Computed values

Hg2SnCl6 [R-3] was studied in r²SCAN+rVV10, where its magnetic moment equals 0.00 μB per atom.
Within optB88-vdW, trigonal Nb₂BTe₂ [P3̄m1] is found to have a magnetic moment of 0.00 μB per atom.
Within r²SCAN+rVV10, rhombohedral Ba₂BiVO₆ [R3̄] is found to have a magnetic moment of 0.00 μB per atom.
NiSb2 [Pa-3] was studied in r2SCAN meta-GGA, where its magnetic moment equals 0.00 μB per atom.
Within r²SCAN+rVV10, Ba2ZnBi2 [Ibam] is found to have a magnetic moment of 0.00 μB per atom.
rhombohedral CuNbCl₃F₃ [R3] was studied in r²SCAN+D4, where its magnetic moment equals 0.00 μB per atom.
monoclinic K₂(NH₃)H₂ [Cm] was studied in rev-vdW-DF2, where its magnetic moment equals 0.00 μB per atom.
rhombohedral Li₂CoTeO₆ [R3̄] was studied in r²SCAN+U, where its magnetic moment equals 0.00 μB per atom.